DFT results

atomic O adsorbed on Mo(110) precovered with 8.9 C per nm², 1.12 nm² cell | rev-vdW-DF2 (remark: the surface itself rearranges; the layer has a lower arrangement that the search missed; may include a further rebuilding of the surface) | smallest bond length between O of the adsorbate and Mo of the surface 1.97 Å